| crystal | symmetry | case | method | remark | surface energy [J/m2] |
|---|---|---|---|---|---|
| (110) cubic ReSeTe surface | F4̄3m, #216 | 9.0 Å film | HISS+SOC | doubtful: it includes the strain energy of another functional's geometry | 1.18 |
| Ta2PtAl3 | P63/mmc | (10-10) surface, 8.9 Å film | PET-OMat-S (machine-learned potential) | - | 1.82 |
| (001) cubic WPt₁₂ surface | Im3̄, #204 | 11.1 Å film | PBEsol | - | 2.11 |
| (001) orthorhombic Ti₅Ru₆Al surface | Immm, #71 | 12.9 Å film | HSE06 | doubtful: it includes the strain energy of another functional's geometry | 3.16 |
| Ta5Ru | C2/m | (100) surface, 9.7 Å film | MACE-MPA-0 (machine-learned potential) | - | 2.89 |
| (101) tetragonal V₅Cr₄Zn surface | P4/mmm, #123 | 11.4 Å film | PBEsol | - | 3.15 |
| SrIrIn2 | Cmcm | (001) surface, 12.1 Å film | r2SCAN | - | 0.94 |
| (100) tetragonal Hg₂SeTe surface | P4̄m2, #115 | 11.2 Å film | Stillinger-Weber (force field) | - | 0.46 |
| (110) tetragonal ScAg₄ surface | I4/m, #87 | 9.2 Å film | HSE03 | doubtful: it includes the strain energy of another functional's geometry | 1.17 |
| (010) orthorhombic BiAsS₃ surface | Pnma, #62 | 3.8 Å film | LDA | - | 0.33 |
| (112̄0) rhombohedral Ti₂Mo₃ surface | R3̄m, #166 | 6.6 Å film | EAM (force field) | - | 1.82 |
| (010) monoclinic Ga₂AlAsTe₃ surface | Cm, #8 | 8.2 Å film | MS0 | doubtful: it includes the strain energy of another functional's geometry | 0.34 |